Calculated properties

hexagonal ScAuAl (P-62c) was studied in DFT (PBEsol), where its mean linear thermal expansion coefficient at 300 K (full QHA, PBEsol) equals 12.0 ppm/°C, its PBEsol percentage of the other modes' thermal expansion cancelled at 300 K by phonons that stiffen on expansion equals 0.0 % and its mean linear CTE mismatch vs 8 × 10⁻⁶/K (300–1000 K, PBEsol) equals 4.0 ppm/°C. SrTiN2 (P4/nmm) was studied in PBEsol, fully quasi-harmonic, where its mean linear thermal expansion coefficient at 300 K (full QHA, PBEsol) equals 8.2 ppm/°C. Within DFT (PBEsol), NdScNi4 (F-43m) is found to have a mean linear thermal expansion coefficient at 300 K (full QHA, PBEsol) of 13.6 ppm/°C and a PBEsol percentage of the other modes' thermal expansion cancelled at 300 K by phonons that stiffen on expansion of 0.0 %. orthorhombic TiP2S6 (Fdd2) was studied in DFT (PBEsol), where its mean linear thermal expansion coefficient at 300 K (full QHA, PBEsol) equals 12.7 ppm/°C and its PBEsol percentage of the other modes' thermal expansion cancelled at 300 K by phonons that stiffen on expansion equals 12 %. tetragonal LaRu6Pd2Ga8 (I4/mmm) was studied in DFT (PBEsol), where its mean linear thermal expansion coefficient at 300 K (full QHA, PBEsol) equals 11.3 ppm/°C and its PBEsol percentage of the other modes' thermal expansion cancelled at 300 K by phonons that stiffen on expansion equals 0.0 %. Th3P4-type La3Se4 was studied in DFT (PBEsol), where its mean linear thermal expansion coefficient at 300 K (full QHA, PBEsol) equals 16.2 ppm/°C and its PBEsol percentage of the other modes' thermal expansion cancelled at 300 K by phonons that stiffen on expansion equals 0.0 %. Zr5Sn3N (P63/mcm) was studied in DFT (PBEsol), where its mean linear thermal expansion coefficient at 300 K (full QHA, PBEsol) equals 9.4 ppm/°C and its PBEsol percentage of the other modes' thermal expansion cancelled at 300 K by phonons that stiffen on expansion equals 0.0 %. SrAg4Cd2 (I4/mmm) was studied in DFT (PBEsol), where its mean linear thermal expansion coefficient at 300 K (full QHA, PBEsol) equals 24.8 ppm/°C, its PBEsol percentage of the other modes' thermal expansion cancelled at 300 K by phonons that stiffen on expansion equals 0.0 % and its mismatch in average coefficient of linear thermal expansion (CLTE) at 300 K against a reference of 21 × 10⁻⁶/K (PBEsol) equals 0.0 ppm/°C. orthorhombic LaPdGe (Pnma) was studied in DFT (PBEsol), where its mean linear thermal expansion coefficient at 300 K (full QHA, PBEsol) equals 17.6 ppm/°C and its PBEsol percentage of the other modes' thermal expansion cancelled at 300 K by phonons that stiffen on expansion equals 0.0 %. Within DFT (PBEsol), orthorhombic Mn4BeB4 (Immm) is found to have a mean linear thermal expansion coefficient at 300 K (full QHA, PBEsol) of 6.0 ppm/°C and a fraction of the positive contribution to thermal expansion canceled by modes with negative Grüneisen parameters at 300 K (PBEsol) of 0.0 %. delta′-LiAl3 was studied in DFT (PBEsol), where its mean linear thermal expansion coefficient at 300 K (full QHA, PBEsol) equals 20.5 ppm/°C, its PBEsol percentage of the other modes' thermal expansion cancelled at 300 K by phonons that stiffen on expansion equals 0.0 % and its bulk modulus at 0 K times the square of the mean linear thermal expansion coefficient at 300 K (PBEsol) equals 22.9 J/(m³ K²). Within DFT (PBEsol), monoclinic OsPdP6 (C2/m) is found to have a mean linear thermal expansion coefficient at 300 K (full QHA, PBEsol) of 5.2 ppm/°C and a PBEsol percentage of the other modes' thermal expansion cancelled at 300 K by phonons that stiffen on expansion of 0.0 %. Within PBEsol, fully quasi-harmonic, D023 HfAl3 is found to have a mean linear thermal expansion coefficient at 300 K (full QHA, PBEsol) of 11.2 ppm/°C. Within PBEsol, fully quasi-harmonic, orthorhombic Dy2AlSi2 (Immm) is found to have a mean linear thermal expansion coefficient at 300 K (full QHA, PBEsol) of 10.8 ppm/°C. Within DFT (PBEsol), CsCl-type LuPd (Pm-3m) is found to have a mean linear thermal expansion coefficient at 300 K (full QHA, PBEsol) of 13.8 ppm/°C and a PBEsol percentage of the other modes' thermal expansion cancelled at 300 K by phonons that stiffen on expansion of 0.0 %. fcc ScH2 was studied in PBEsol, fully quasi-harmonic, where its mean linear thermal expansion coefficient at 300 K (full QHA, PBEsol) equals 7.5 ppm/°C.